Calculated properties

- barium calcium fluoride (Ba₄CaF₁₀) [I4/m, No. 87], (100) surface plane, 9.5 Å thick layer: HSE06 ionization potential (IP) 6.60 eV
- strontium platinum palladium arsenide (SrPtPd₂As) [C2/m, No. 12]: r2SCAN density of states within about 0.4 eV of the Fermi energy 0.441 states/eV per atom
- BaSiGe [P2₁3, No. 198]: HSE06 mean atomic volume 26.4 Å^3/atom
- Co-Ga-Al compound CoGa₂Al₆ [Immm, No. 71]: PBEsol density of states within about 0.2 eV of the Fermi energy 0.263 states/eV per atom